DFT results

PBEsol predicts that tetragonal Ba<sub>2</sub>HgCdO<sub>4</sub> (space group P4/mmm) (with the lattice vectors of Ba<sub>2</sub>HgZnO<sub>4</sub>) has a density of states within about 0.2 eV of the Fermi energy of 0.212 states/eV per atom.
PBEsol gives monoclinic Ga<sub>5</sub>AlAs<sub>6</sub> (space group Pm) (with the lattice vectors of Ga<sub>5</sub>AlP<sub>6</sub>) a ⟨d<sub>NN</sub>⟩ of 2.356 angstrom and a ⟨d<sub>NN</sub>⟩ (As site, 4-fold coordination) of 2.357 angstrom.
LDA predicts that C1 N2 Ta2 W1 (space group No. 38) has a density of states within about 0.2 eV of the Fermi energy of 0.137 states/eV per atom.
PBEsol predicts that PtNi3Si4 (space group Pm) has a unit cell dimension a of 5.230 angstrom, a b of 3.409 angstrom, a c of 11.33 angstrom, a D<sub>calc</sub> of 7.949 g/cm³, a ⟨d<sub>NN</sub>⟩ of 2.305 angstrom and a cell angle beta (conventional cell) of 90.11 °.